Calculations on hexagonal ZnO (112̄0) covered by scheelite-type SrZnF₄ (001) with r2SCAN+rVV10 yield a W_sep of 1.53 J m⁻², a minimum interfacial distance of 1.97 angstrom and an interface dipole of 0.400 eV.
With r2SCAN+rVV10 with HSE06 band edges, we obtain for Pm-3n Nb3Au(100) on Fm-3m PbTe(100) (remark: this method failed a lab check: a barrier's change between two metals on one substrate) a p-SBH of 0.585 eV.
With r2SCAN+rVV10 with HSE06 band edges, we obtain for a fluorite-type NiSi₂ (110)/orthorhombic Ag₂O₃ (010) stack (remark: this method failed a lab check: a barrier's change between two metals on one substrate) an n-SBH of 0.220 eV and a p-SBH of 1.48 eV.
With r2SCAN+rVV10 with HSE06 band edges, we obtain for a hexagonal Zr (101̄1)/monoclinic Ga₄GeO₈ (201̄) stack, lattice match 2 (remark: this method failed a lab check: a barrier's change between two metals on one substrate) an n-SBH of 0.520 eV and a p-SBH of 3.73 eV.
Calculations on orthorhombic AlTaO₄ (010) covered by half-Heusler HoAuSn (110) with r2SCAN+rVV10 yield a W_sep of 1.37 J m⁻², a minimum interfacial distance of 2.25 angstrom and an interface dipole of 0.559 eV.
With r2SCAN+rVV10, we obtain for rhombohedral NaHoS₂ (0001) covered by trigonal MgBr₂ (0001) a W_sep of 0.240 J m⁻², a minimum interfacial distance of 3.21 angstrom and an interface dipole of 0.213 eV.
With HSE, we obtain for Zr3GeO8 in I-42m a calculated band gap of 5.73 eV.
With the RPA on formation and cohesion (on r2SCAN's orbitals), we obtain for Ir₂Ta₂Sr in I4/mmm, tetragonal a RPA formation energy of -0.42 eV/atom and a RPA atomization energy per atom of 6.85 eV/atom.
Calculations on I-42m Cu2CdGeTe4(001) on Fddd Sc2S3(001) with r2SCAN+rVV10 with HSE06 band edges yield a valence band discontinuity ΔEv (positive if higher in Cu₂CdGeTe₄) of 1.08 eV and a conduction band discontinuity ΔEc (positive if higher in Cu₂CdGeTe₄) of -0.327 eV.
Calculations on Ga₇Y₂ in P3̄m1, trigonal with r²SCAN yield a bulk modulus B of 79 GPa.
Calculations on Si (001) with a Sr₅Ge₃ overlayer with r2SCAN with HSE06 band edges yield an n-SBH of 0.161 eV and a p-SBH of 0.958 eV.
Calculations on a fluorite-type NiSi₂ (111)/fluorite CaF₂ (111) stack, lattice match 3 with r2SCAN+rVV10 with HSE06 band edges (remark: this method failed a lab check: a barrier's change between two metals on one substrate) yield an n-SBH of 2.81 eV and a p-SBH of 6.68 eV.
With a dielectric-dependent hybrid + SOC, we obtain for a β-(AlₓGa₁₋ₓ)₂O₃ (x = 0.25)/β-(AlₓGa₁₋ₓ)₂O₃ (x = 0.75) heterostructure, strained to β-Al₀.₅Ga₁.₅O₃ (010) a conduction band discontinuity ΔEc (positive if higher in β-Al₁.₅Ga₀.₅O₃) of 1.01 eV, a calculated band gap of β-Al₀.₅Ga₁.₅O₃ of 5.58 eV and a calculated band gap of β-Al₁.₅Ga₀.₅O₃ of 6.78 eV.
With r2SCAN+rVV10, we obtain for stannite Cu₂CdSnTe₄ (001) covered by tetragonal SnF₄ (001) a W_sep of 0.239 J m⁻², a minimum interfacial distance of 2.36 angstrom and an interface dipole of 1.98 eV.
With r2SCAN+rVV10, we obtain for orthorhombic MgSiN₂ (100) covered by rhombohedral KLaO₂ (0001) a W_sep of 0.313 J m⁻², a minimum interfacial distance of 3.00 angstrom and an interface dipole of -0.977 eV.
With r2SCAN+rVV10, we obtain for cubic BaSnO₃ (100) covered by orthorhombic KCuO₂ (010), lattice match 2 a W_sep of 0.950 J m⁻², a minimum interfacial distance of 2.21 angstrom and an interface dipole of -3.29 eV.
Calculations on a cubic AlP (110)/tetragonal SnO₂ (100) junction, lattice match 2 with r2SCAN+rVV10 with HSE06 band edges yield a valence band discontinuity ΔEv (positive if higher in AlP) of 2.29 eV and a conduction band discontinuity ΔEc (positive if higher in AlP) of 1.70 eV.
With r2SCAN+rVV10, we obtain for hexagonal CdS (101̄0) covered by hexagonal BN (0001), lattice match 2 a W_sep of 0.271 J m⁻², a minimum interfacial distance of 3.25 angstrom and an interface dipole of -0.393 eV.
Calculations on a Rh (111)/BaO-terminated BaTiO₃ (001) stack with r2SCAN+rVV10 with HSE06 band edges yield an n-SBH of 2.33 eV.
Calculations on orthorhombic BaZnF₄ (110) covered by palmierite-type Sr₃V₂O₈ (011̄2) with r2SCAN+rVV10 yield a W_sep of 1.44 J m⁻², a minimum interfacial distance of 1.96 angstrom and an interface dipole of 1.16 eV.
Calculations on Fm-3m Al(111) on F-43m ErNiSb(110), fit 2 with r2SCAN+rVV10 with HSE06 band edges (remark: this method failed a lab check: a barrier's change between two metals on one substrate; 4f levels left out) yield an n-SBH of 0.201 eV and a p-SBH of 0.196 eV.
Calculations on trigonal ZrSe₂ (0001) covered by rhombohedral MgPSe₃ (0001) with r2SCAN+rVV10 yield a W_sep of 0.286 J m⁻², a minimum interfacial distance of 3.82 angstrom and an interface dipole of -0.0803 eV.
With r2SCAN+rVV10 with HSE06 band edges, we obtain for Pbcn MgNb2O6(100) on Pnna SnWO4(010) a valence band discontinuity ΔEv (positive if higher in MgNb₂O₆) of -2.25 eV and a conduction band discontinuity ΔEc (positive if higher in MgNb₂O₆) of 1.15 eV.
Calculations on monoclinic ZrS₃ (001) covered by orthorhombic TiGe₂ (010) with r2SCAN+rVV10 yield a minimum interfacial distance of 2.27 angstrom and an interface dipole of -0.179 eV.